{"formula": "AsBr₂Sc₃Se₂", "sg": "Immm, #71", "xc": "a calculation of effective masses (r2SCAN on HSE06+D3's structure, without spin-orbit coupling)", "average effective mass of holes [m_e]": 0.39, "electron density-of-states effective mass [m_e]": 1.73, "lightest principal electron mass [m_e]": 0.30, "electron effective mass in the heaviest direction [m_e]": 4.08, "vertical energy gap from the conduction band edge to the next band up [eV]": 0.22, "valence-band DOS effective mass [m_e]": 1.06}
{"formula": "B1 OZn", "observed": "OZn (wurtzite, P63mc): hole mass = 0.59 m_e (single value)", "xc": "r2SCAN, averaged at 300 K", "average effective mass of holes [m_e]": 0.95}
{"formula": "N₂SnZn", "sg": "Pmc2₁, #26", "xc": "a calculation of effective masses (r2SCAN on HSE06's structure, without spin-orbit coupling)", "average effective mass of holes [m_e]": 1.30, "electron density-of-states effective mass [m_e]": 0.08, "lightest principal electron mass [m_e]": 0.08, "electron effective mass in the heaviest direction [m_e]": 0.09, "vertical energy gap from the conduction band edge to the next band up [eV]": 2.58, "valence-band DOS effective mass [m_e]": 1.67}
{"formula": "CaY2O3Te", "sg": "P42/mnm", "xc": "r2SCAN, averaged at 300 K", "average effective mass of holes [m_e]": 0.47}
{"formula": "Rb4ZnSbCl3", "sg": "Pmn21", "xc": "a calculation of effective masses (r2SCAN on HSE06's structure, without spin-orbit coupling)", "average effective mass of holes [m_e]": 0.28, "electron density-of-states effective mass [m_e]": 0.30, "lightest principal electron mass [m_e]": 0.18, "electron effective mass in the heaviest direction [m_e]": 0.59, "vertical energy gap from the conduction band edge to the next band up [eV]": 0.45, "valence-band DOS effective mass [m_e]": 0.66}
{"formula": "paraelectric ISSb", "xc": "r2SCAN, averaged at 300 K", "average effective mass of holes [m_e]": 0.96}
{"formula": "AgCl₆NaPd", "sg": "P312, #149", "xc": "r2SCAN, averaged at 300 K", "average effective mass of holes [m_e]": 0.994}
{"formula": "O₇TeZn₄", "sg": "F4̄3m, #216", "xc": "a calculation of effective masses (r2SCAN on HSE06's structure, without spin-orbit coupling)", "average effective mass of holes [m_e]": 3.88, "electron density-of-states effective mass [m_e]": 0.15, "lightest principal electron mass [m_e]": 0.17, "electron effective mass in the heaviest direction [m_e]": 0.17, "vertical energy gap from the conduction band edge to the next band up [eV]": 5.00, "valence-band DOS effective mass [m_e]": 20.70}
{"formula": "Hg₂O₄S", "sg": "P2/c, #13", "xc": "r2SCAN+D4, averaged at 300 K", "average effective mass of holes [m_e]": 0.57}
{"formula": "AgIn₃K₂Se₆", "sg": "C2/c, #15", "xc": "r2SCAN+rVV10, averaged at 300 K", "average effective mass of holes [m_e]": 1.27}
{"formula": "AgGaTe₄Zn₂", "sg": "Pmn2₁, #31", "xc": "r2SCAN+rVV10, averaged at 300 K", "average effective mass of holes [m_e]": 0.67}
{"formula": "BrNbTe₄", "sg": "C2/c, #15", "xc": "r2SCAN+D4, averaged at 300 K", "average effective mass of holes [m_e]": 0.75}